Within r2SCAN, CaBiO2Cl (space group P21/m) is found to have a band center of the strongest IR absorption of 305 cm-1, a band strength A of the most intense IR absorption of 1281 km/mol, a sum of infrared (IR) band intensities of 3057 km/mol and a maximum polar LO phonon wavenumber of 621 cm-1.

BaLaAlO4 (space group P212121) was studied in r2SCAN, where its band center of the strongest IR absorption equals 728 cm-1, its band strength A of the most intense IR absorption equals 539 km/mol, its sum of infrared (IR) band intensities equals 5415 km/mol and its maximum polar LO phonon wavenumber equals 808 cm-1.

Within r2SCAN+U and HSE06, Ba3Mn2TiO9 (space group P63/mmc) is found to have a band center of the strongest IR absorption of 262 cm-1, a band strength A of the most intense IR absorption of 6390 km/mol, a sum of infrared (IR) band intensities of 22523 km/mol and a maximum polar LO phonon wavenumber of 706 cm-1.

Within r2SCAN+rVV10 and HSE06, La3MnGaSe7 (space group P63) is found to have a band center of the strongest IR absorption of 158 cm-1, a band strength A of the most intense IR absorption of 667 km/mol, a sum of infrared (IR) band intensities of 3535 km/mol and a maximum polar LO phonon wavenumber of 278 cm-1.